Task: estimate the PBEsol result for the band of the twist of SiH2 bonded to N and O (one mode per cell) at the reacting site after the step O-SiMe3* + SiH2(NEt2)2 → O-SiH2(NEt2)* + SiMe3(NEt2) (earlier: SiMe3(NMe2) binds at O-H and loses NMe2 as HNMe2) on (101) surface of α-cristobalite SiO2 with 4.9 Q³ silanols/nm² (1.6 nm² cell) (remark: not checked against measurements; the product may have lower forms).
Answer: IR intensity per cell with the field normal to the surface 1.1 km/mol

Task: estimate the rev-vdW-DF2 result for the band of the antisymmetric N-H stretch of NH2 bonded to Si (the higher in wavenumber of 2 such; one mode per cell) at the reacting site after the step N-H* + SiMe3(NMe2) → N-SiMe3* + HNMe2 on a-Si3N4 with 4.3 NH2 sites/nm² and 4.3 NH sites/nm² (1.2 nm² cell) (remark: not checked against measurements; one small patch, and a learned potential made the glass; the product may have lower forms).
Answer: IR intensity per cell with the field normal to the surface 2.1 km/mol